Simulation summary

- orthorhombic InGa2P2Sb [Imm2, #44], Si-for-P substitution (Si(P)) (next to 4 Ga), 1 of 10 replaced: optPBE-vdW theoretical energy gap between occupied and unoccupied states 0.000 eV
- trigonal In5AlAs5Sb [P3m1, #156]: DFT-r2SCAN theoretical energy gap between occupied and unoccupied states 0.000 eV
- In5AsSb4 [Cm], neutral In-on-Sb antisite (site 3 of 4), 30-atom cell: DFT-r2SCAN theoretical energy gap between occupied and unoccupied states 0.000 eV
- trigonal RhTeBr [P3m1, #156], Mn-for-Rh substitution (Mn(Rh)), 1 of 9 replaced: PBE0 theoretical energy gap between occupied and unoccupied states 0.000 eV, total spin magnetic moment of the cell 4 μ_B, largest atomic spin magnetic moment 4.366 μ_B
- cubic nickel orthosilicate [Fd-3m, #227], Pt-for-Ni substitution (Pt(Ni)), 1 of 8 replaced: BLYP theoretical energy gap between occupied and unoccupied states 0.042 eV
- monoclinic In8As3Sb5 [Cm, #8], S-for-As substitution (S(As)) (site 2 of 3), 1 of 9 replaced: DFT-r2SCAN theoretical energy gap between occupied and unoccupied states 0.000 eV
- trigonal Mg3Cd3S4Te2 [P3m1, #156], Sb-for-Te substitution (Sb(Te)) (next to 3 Cd and 1 Mg), 1 of 8 replaced: DFT-PBEsol (remark: doubtful: the moment doesn't fit the electron count, so bands are partly filled on this k-mesh) theoretical energy gap between occupied and unoccupied states 0.000 eV
- rhombohedral Cd3Zn4S3Te4 [R3m, #160], Se-for-S substitution (Se(S)) (site 2 of 3), 1 of 9 replaced: DFT-PBEsol (remark: doubtful: it relaxed to a cell whose proportions differ from the given one's by over 8%) theoretical energy gap between occupied and unoccupied states 0.000 eV
- monoclinic Sn3Ge8Si [Cm, #8]: optB86b-vdW theoretical energy gap between occupied and unoccupied states 0.000 eV
- trigonal W2SSeTe2 [P3m1, #156], neutral S monovacancy (V(S)), simulation box of 24 atoms: DFT-r2SCAN theoretical energy gap between occupied and unoccupied states 0.087 eV
- stannite copper cadmium tin sulfide [I-42m, #121]: DFT-HSE06 theoretical energy gap between occupied and unoccupied states 1.106 eV
- orthorhombic MgSn3Zn2O6 [Pmm2, #25], neutral native Mg interstitial (Mg(i)), simulation box of 24 atoms: vdW-DF-cx theoretical energy gap between occupied and unoccupied states 0.140 eV
- SnSi4Ge5 [Imm2], neutral Sn-on-Ge antisite (site 5 of 5), 30-atom cell: GFN1-xTB (tight binding) theoretical energy gap between occupied and unoccupied states 0.089 eV
- monoclinic Tl2CuAsO4 [P2_1, #4], neutral Tl monovacancy (V(Tl)) (3-fold site), simulation box of 32 atoms: DD-RSH-CAM theoretical energy gap between occupied and unoccupied states 2.428 eV, total spin magnetic moment of the cell 1 μ_B, largest atomic spin magnetic moment 0.671 μ_B
- rhombohedral YSc2AlN4 [R-3m, #166], neutral Sc-on-Y antisite (Sc(Y)), simulation box of 32 atoms: DFT-PBEsol theoretical energy gap between occupied and unoccupied states 0.101 eV
- tetragonal Co2WSi3 [P-4m2, #115], Mo-for-W substitution (Mo(W)), 1 of 4 replaced: WC theoretical energy gap between occupied and unoccupied states 0.000 eV